Crystal  System  Theory  Remark  Segregation energy relative to a substitutional site in bulk NiAl (negative = favorable segregation) [eV]
Mo substituting for Al at the Σ3 (112)[1-10] symmetric tilt grain boundary in CsCl-type NiAl  substituting for Al 1.3 Å from the boundary plane, one solute atom per 0.80 nm²  r2SCAN  not checked against measurements  -0.27